Zr2NiRh (Amm2)
functional: DFT (r2SCAN)
shear modulus: 36.0 GPa
Young's modulus: 100 GPa
Poisson ratio: 0.39
density: 8.21 g/cm³
hydrostatic bulk modulus: 157 GPa
universal anisotropy index: 1.1

YCu3O4 (yttrium copper oxide) (Pm-3n)
functional: DFT (r2SCAN)
shear modulus: 52.2 GPa
Young's modulus: 143 GPa
Poisson ratio: 0.37
density: 6.51 g/cm³
hydrostatic bulk modulus: 178 GPa
universal anisotropy index: 0.96